- Rh(111) (clean surface), C atom (in C6H18HfN3; bonded to 3 H and N; C-N 1.47 Å; one of 5 alike) of the adsorbed product of the step Hf(NMe2)4 → Hf(NMe2)3* + NMe2*, adsorption density 1.01 nm⁻²: PBEsol ΔSCF on r²SCAN+rVV10 geometries (remark: not checked against measurements; the product may have lower forms) core-level C 1s binding-energy shift (relative to C bonded to 3 H and N in gaseous Hf(NMe2)4, after adding the adsorbate-free surface's work function) -0.43 eV
- hydroxylated (0001) surface of wurtzite ZnO with 5.6 bridging OH groups per nm², C atom (in C2H5S; bonded to 2 H, C and S) of reacted EtSH (split into C2H5S (on Zn) and H (on O)), adsorption density 0.92 nm⁻²: PBEsol ΔSCF on r²SCAN+rVV10 geometries (remark: not checked against measurements; the slab has an unscreened polarization field; other products may be lower) core-level C 1s binding-energy shift (relative to C bonded to 2 H, C and S in gaseous EtSH) -2.71 eV
- bare TiN(100), C atom (bonded to 2 F and C, and to Ti of the surface; one of 2 alike) of intact adsorbed hexafluorobutadiene, coverage 0.86 per nm²: r²SCAN ΔSCF on r²SCAN+rVV10 geometries (remark: not checked against measurements; partly dissociated, with a bond stretched by over 18%; at best metastable, as a reacted form is lower) core-level C 1s binding-energy shift (relative to C bonded to 2 F and C in gaseous C4F6, after adding the adsorbate-free surface's work function) -6.05 eV, initial-state part of the C 1s shift (relative to C bonded to 2 F and C in gaseous C4F6, after adding the adsorbate-free surface's work function) -3.04 eV, final-state (screening) part of the C 1s shift (relative to C bonded to 2 F and C in gaseous C4F6, after adding the adsorbate-free surface's work function) -3.01 eV
- dimerized Si(100) (2×1) with a monolayer of F, one on each dimer atom, C atom (in C5H5N; bonded to H and 2 C; one of 3 alike) of reacted pyridine (inserted into a surface Si-Si bond), adsorption density 0.85 nm⁻²: HSE06 ΔSCF on r²SCAN+rVV10 geometries (remark: not checked against measurements; other products may be lower) core-level C 1s binding-energy shift (relative to C bonded to H and 2 C in gaseous pyridine, 1.39 and 1.39 Å from its heavy neighbours) -0.86 eV
- alpha-quartz silica (space group P3_221), H interstitial adjacent to C on the Si site (H_i–C_Si), charge +1, atom: C with 3 O at 1.28 to 1.29 Å, part of the defect: HSE06 ΔSCF on r²SCAN geometries (remark: such values missed their lab check) core-level C 1s binding-energy shift (relative to C on Si's site at charge 0) 1.38 eV
- β-Si3N4 (0001) facet functionalized with NH2 at 6.0/nm² and NH at 6.0/nm², C atom (in C4H15HfN4; bonded to 3 H and N; one of 4 alike) of the adsorbed product of the step N-Hf(NMe2)3* + N2H4 → N-Hf(NMe2)2(NHNH2)* + HNMe2 (earlier: Hf(NMe2)4 binds at N-H and loses NMe2 as HNMe2), adsorption density 0.67 nm⁻²: r²SCAN ΔSCF on r²SCAN+rVV10 geometries (remark: not checked against measurements; the product may have lower forms) core-level C 1s binding-energy shift (relative to C bonded to 3 H and N in gaseous Hf(NMe2)4) -1.76 eV, initial-state part of the C 1s shift (relative to C bonded to 3 H and N in gaseous Hf(NMe2)4) -0.85 eV, final-state (screening) part of the C 1s shift (relative to C bonded to 3 H and N in gaseous Hf(NMe2)4) -0.91 eV
- bare, unpassivated amorphous InGaZnO4, C atom (in CH3; bonded to 3 H, and to Ga of the surface) of reacted GaMe3 (split into C2H6Ga (on O) and CH3 (on Ga)), adsorption density 0.86 nm⁻²: r²SCAN ΔSCF on r²SCAN+rVV10 geometries (remark: not checked against measurements; one small patch, and a learned potential made the glass; other products may be lower) core-level C 1s binding-energy shift (relative to C bonded to 3 H and Ga in gaseous GaMe3) -0.51 eV, initial-state part of the C 1s shift (relative to C bonded to 3 H and Ga in gaseous GaMe3) 0.84 eV, final-state (screening) part of the C 1s shift (relative to C bonded to 3 H and Ga in gaseous GaMe3) -1.35 eV
- hydroxylated α-Al2O3(0001) termination with 15.3 μ-OH/nm², C atom (bonded to 3 H and C; one of 3 alike) of intact adsorbed InEt3, adsorption density 0.73 nm⁻²: r²SCAN ΔSCF on r²SCAN+rVV10 geometries (remark: not checked against measurements) core-level C 1s binding-energy shift (relative to C bonded to 3 H and C in gaseous InEt3) -1.35 eV, initial-state part of the C 1s shift (relative to C bonded to 3 H and C in gaseous InEt3) -0.50 eV, final-state (screening) part of the C 1s shift (relative to C bonded to 3 H and C in gaseous InEt3) -0.85 eV
- O(2×2)/Ru(0001) surface with hcp-site O at 1/4 ML coverage, C atom (bonded to O and 2 C; one of 2 alike) of intact adsorbed acetylacetone (enol), adsorption density 0.99 nm⁻²: PBEsol ΔSCF on r²SCAN+rVV10 geometries (remark: not checked against measurements) core-level C 1s binding-energy shift (relative to C bonded to O and 2 C in gaseous Hacac, 1.25, 1.43 and 1.50 Å from its heavy neighbours, after adding the adsorbate-free surface's work function) -1.68 eV
- RuAl(110) (clean surface), C atom (bonded to 3 F, and to Ru of the surface) of intact adsorbed CF3, adsorption density 1.00 nm⁻²: PBEsol ΔSCF on r²SCAN+rVV10 geometries (remark: not checked against measurements; at best metastable, as a reacted form is lower) core-level C 1s binding-energy shift (relative to C bonded to 4 H in gaseous CH4, after adding the adsorbate-free surface's work function) 3.21 eV
- 4H-silicon carbide, silicon–carbon divacancy (V_Si–V_C), 4H polytype, charge -2, on the Si site with 4 C at 1.88 to 1.89 Å and the C site with 4 Si at 1.88 to 1.90 Å, atom: C with 3 Si at 1.77 to 1.79 Å, 2.1 Å from the defect: r²SCAN ΔSCF (remark: such values missed their lab check) core-level C 1s binding-energy shift (relative to the same site in the perfect crystal) -2.62 eV, core-level C 1s binding-energy shift (relative to the mean over C's sites in the perfect crystal) -2.65 eV, initial-state part of the C 1s shift (relative to the same site in the perfect crystal) -2.35 eV, final-state (screening) part of the C 1s shift (relative to the same site in the perfect crystal) -0.27 eV
- Mo(110) (clean surface), C atom (in C6H16NSi; bonded to 3 H and C; one of 4 alike) of reacted SiH3(NiPr2) (split into C6H16NSi (on Mo) and H (on Mo)), adsorption density 0.89 nm⁻²: PBEsol ΔSCF on r²SCAN+rVV10 geometries (remark: not checked against measurements; other products may be lower; a charge-transfer final state, so the main line may lie higher) core-level C 1s binding-energy shift (relative to C bonded to 3 H and C in gaseous SiH3(NiPr2), after adding the adsorbate-free surface's work function) -1.03 eV
- nitrided SiO2 on the 4H-SiC{0001} faces, C atom (bonded to 4 Si at 1.85 to 2.00 Å; 2.0 Å from the defect's centre; 1.3 Å into the 4H-SiC from the interface at the Si face (0001) of 4H-SiC) at a Si dangling bond (backed by three C) (charge -1; 0.5 Å into the 4H-SiC from the interface at the Si face (0001) of 4H-SiC) in a stack: HSE06 ΔSCF (remark: atoms' shifts narrowly missed their lab check; one small model of the interface) core-level C 1s binding-energy shift (relative to the mean line inside the 4H-SiC without the defect) -0.74 eV
- hydroxylated monoclinic HfO2(-111), with 2.3 terminal OH and 2.3 bridging OH per nm², C atom (in C3H9HfNO; bonded to 2 H, N and C) of the adsorbed product of the step (O)2Hf(NEtMe)2* + H2O → (O)2Hf(NEtMe)(OH)* + HNEtMe (earlier: Hf(NEtMe)4 binds at O-H and loses NEtMe as HNEtMe, then the grafted group loses NEtMe as HNEtMe to another O-H), coverage 0.76 per nm²: r²SCAN ΔSCF on r²SCAN+rVV10 geometries (remark: not checked against measurements; the product may have lower forms) core-level C 1s binding-energy shift (relative to C bonded to 2 H, N and C in gaseous Hf(NEtMe)4) -0.04 eV, initial-state part of the C 1s shift (relative to C bonded to 2 H, N and C in gaseous Hf(NEtMe)4) 0.67 eV, final-state (screening) part of the C 1s shift (relative to C bonded to 2 H, N and C in gaseous Hf(NEtMe)4) -0.71 eV
- W(110) (clean surface), C atom (bonded to H, 2 C and Ru; one of 5 alike) of intact adsorbed RuCp2, adsorption density 0.88 nm⁻²: r²SCAN ΔSCF on r²SCAN+rVV10 geometries (remark: not checked against measurements; partly dissociated, with a bond stretched by over 18%) core-level C 1s binding-energy shift (relative to C bonded to H, 2 C and Ru in gaseous RuCp2, after adding the adsorbate-free surface's work function) -0.69 eV, initial-state part of the C 1s shift (relative to C bonded to H, 2 C and Ru in gaseous RuCp2, after adding the adsorbate-free surface's work function) 1.84 eV, final-state (screening) part of the C 1s shift (relative to C bonded to H, 2 C and Ru in gaseous RuCp2, after adding the adsorbate-free surface's work function) -2.53 eV